First-principles data

At the r²SCAN level, RhZr₃ (Cmcm) shows an intrinsic resistivity at 300 K of 84.0 uOhm cm. Experimentally, RhZr3 (amorphous) has a resistivity of 220 μΩ cm. At the r²SCAN+rVV10 level, K₂TcI₆ (potassium hexaiodotechnetate) (P2₁/c) shows an isochoric specific heat capacity (298 K) of 0.235 J g⁻¹ K⁻¹. According to HSE06 with spin–orbit coupling, CB electrons in AsMgPSn (Cc) has a Seebeck coefficient α for a doping density of 1e+18/cm³ at 600 K of -334 μV/K, a Seebeck coefficient α for a doping density of 1e+19/cm³ at 600 K of -160 μV/K and a Seebeck coefficient α for a doping density of 1e+20/cm³ at 600 K of -117 μV/K. At the r²SCAN level, AgHfS₄Sc (Imma) shows an atomic volume of 21.9 Å3/atom.